r²SCAN gives Mg14Ti7O12N9 (space group P3m1, No. 156) a polarization-dependent reflectance difference (555 nm) of 3 points.
r²SCAN gives Mg8Ti3TaCO7N4 (space group P3m1) a polarization-dependent reflectance difference (555 nm) of 1 points.
r²SCAN predicts that Mg2HfZr3N6 (space group C2/m, No. 12) has a polarization-dependent reflectance difference (555 nm) of 6 points.
r²SCAN gives PbCuOSe (space group P4/nmm, No. 129) a polarization-dependent reflectance difference (555 nm) of 4 points.
r²SCAN predicts that V3C8O6 (space group P-31m, No. 162) has a polarization-dependent reflectance difference (555 nm) of 8 points.
r²SCAN gives Cs7B12H12 (space group R-3m, No. 166) (wavelength: 555, thickness: 200) a polarization-dependent reflectance difference (555 nm) of 2 points.
r²SCAN gives K2GeH2 (space group P-1) a polarization-dependent reflectance difference (555 nm) of 11 points.
GGA-PBEsol gives TiW2O6F3 (space group P3m1, No. 156) (wavelength: 555, thickness: 200) a polarization-dependent reflectance difference (555 nm) of 7 points.
r²SCAN predicts that LiZrSe2 (space group P-3m1, No. 164) has a polarization-dependent reflectance difference (555 nm) of 6 points.
r²SCAN predicts that Cu2SCl (space group P-4m2, No. 115) has a polarization-dependent reflectance difference (555 nm) of 11 points.
r²SCAN predicts that Mg8Ti3NbCO7N4 (space group P3m1, No. 156) has a polarization-dependent reflectance difference (555 nm) of 1 points.
GGA-PBEsol gives La8Mg2P3S6 (space group R-3m, No. 166) (wavelength: 555, thickness: 200) a polarization-dependent reflectance difference (555 nm) of 1 points.
r²SCAN predicts that WO2F (space group P3121, No. 152) has a polarization-dependent reflectance difference (555 nm) of 25 points.
r²SCAN gives SrCaNi2H6 (space group Fm-3m) a polarization-dependent reflectance difference (555 nm) of 0 points.
r²SCAN predicts that TiTa3N4 (space group Pm-3m, No. 221) has a polarization-dependent reflectance difference (555 nm) of 0 points.
r²SCAN+rVV10 gives Ca3YSe3I (space group Pm-3m, No. 221) a polarization-dependent reflectance difference (555 nm) of 0 points.